compound & space group & method & remark & ΔE_mix vs. R3m Sb4Se3Te3 and R3m Sb4S3Te3 [meV/atom] \\
\hline
ordered Sb2Se0.25S1.25Te1.5 & Cm, No. 8 & N12 & doubtful: it includes the strain energy of another functional's geometry & -3.901 \\